According to r2SCAN+rVV10, the reaction S-H* + AlMe3 → S-AlMe2* + CH4 (first ligand exchange) on Ge(100)-(2×1) with each dimer carrying SH on one atom and H on the other, SH always on the same side of the row (slab model with a 1.28 nm² lateral cell) has a TS distance between the H and C atoms that become bonded of 1.64 Å, a TS distance between the Al and S atoms that become bonded of 2.47 Å, a d(S–H) at the TS (bond cleaved) of 1.54 Å, a d(Al–C) at the TS (bond cleaved) of 2.07 Å and a lower bound on ν‡ (imaginary mode, absolute value) of 769 cm^-1.

At the r2SCAN+rVV10 level, the reaction N-H* + Mg(EtCp)2 → N-Mg(EtCp)* + EtCpH (first ligand exchange) on β-Si3N4(0001) surface with 6.0 NH2/nm² and 6.0 NH/nm² (simulation box cross-sectional area: 1.50 nm2) shows a saddle-point distance R(H···C) of the bond formed in the reaction of 1.26 Å, a saddle-point distance R(Mg···N) of the bond formed in the reaction of 2.04 Å, a TS bond length of the scissile N-H bond of 1.59 Å, a Mg-C distance at the transition state (a bond that the reaction breaks, shortest of 5) of 2.46 Å, a Mg-C distance at the transition state (a bond that the reaction breaks, longest of 5) of 2.83 Å and an imaginary wavenumber of the transition state (lower limit) of 563 cm^-1.

At the r2SCAN+rVV10 level, the reaction N-H* + AlMe3 → N-AlMe2* + CH4 (first ligand exchange) on aminated monoclinic HfO2(001), with 3.8 bridging NH2 and 3.8 bridging OH per nm² (simulation box cross-sectional area: 1.06 nm2) shows a saddle-point distance R(H···C) of the bond formed in the reaction of 1.26 Å, a saddle-point distance R(Al···N) of the bond formed in the reaction of 2.99 Å, a TS bond length of the scissile N-H bond of 1.53 Å, a TS bond length of the scissile Al-C bond of 2.23 Å and an imaginary wavenumber of the transition state (lower limit) of 690 cm^-1.

At the r2SCAN+rVV10 level, the reaction O-Ni(C5H5)* + H2O → O-Ni(OH)* + CpH (co-reactant's ligand exchange; following O-H* + NiCp2 → O-Ni(C5H5)* + CpH; the grafted Ni is bonded to one O of the surface) on OH-terminated α-cristobalite SiO2(101), 4.9 single SiOH/nm² (slab model with a 1.63 nm² lateral cell) shows a TS distance between the H and C atoms that become bonded of 1.33 Å, a TS distance between the Ni and O atoms that become bonded of 1.96 Å, a d(O–H) at the TS (bond cleaved) of 1.33 Å, a TS bond length r(Ni–C), shortest of 5 bonds broken in the reaction of 2.13 Å, a TS bond length r(Ni–C), longest of 5 bonds broken in the reaction of 2.95 Å and a lower bound on ν‡ (imaginary mode, absolute value) of 960 cm^-1.

According to r2SCAN+rVV10, the reaction N-H* + ZnEt2 → N-ZnEt* + C2H6 (first ligand exchange) on TiN(111) surface with every next-layer N site occupied by NH (slab model with a 0.93 nm² lateral cell) has a TS distance between the H and C atoms that become bonded of 1.47 Å, a TS distance between the Zn and N atoms that become bonded of 2.95 Å, a d(N–H) at the TS (bond cleaved) of 1.24 Å, a d(Zn–C) at the TS (bond cleaved) of 2.23 Å and a lower bound on ν‡ (imaginary mode, absolute value) of 985 cm^-1.

At the r2SCAN+rVV10 level, the reaction O-H* + Zr(MeCp)2Me(OMe) → O-Zr(MeCp)2(OMe)* + CH4 (first ligand exchange) on hydroxylated monoclinic ZrO2(-111), with 4.5 bridging OH per nm² (1.33 nm² cell) shows a saddle-point distance R(H···C) of the bond formed in the reaction of 1.47 Å, a saddle-point distance R(Zr···O) of the bond formed in the reaction of 2.11 Å, a TS bond length of the scissile O-H bond of 1.16 Å, a TS bond length of the scissile Zr-C bond of 2.69 Å and an imaginary wavenumber of the transition state (lower limit) of 1026 cm^-1.

According to r2SCAN+rVV10, the reaction Si-H* + MnCp2 → Si-Mn(C5H5)* + CpH (ligand exchange on a hydrogen-ended surface) on Si(100)-(2×1):H, one H per surface dimer atom (slab model with a 1.18 nm² lateral cell) (remark: its electronic state is in doubt; the saddle covers only a later part of the step) has a TS distance between the H and C atoms that become bonded of 1.34 Å, a TS distance between the Mn and Si atoms that become bonded of 2.38 Å, a d(Si–H) at the TS (bond cleaved) of 2.78 Å, a TS bond length r(Mn–C), shortest of 5 bonds broken in the reaction of 2.05 Å, a TS bond length r(Mn–C), longest of 5 bonds broken in the reaction of 2.43 Å and a lower bound on ν‡ (imaginary mode, absolute value) of 349 cm^-1.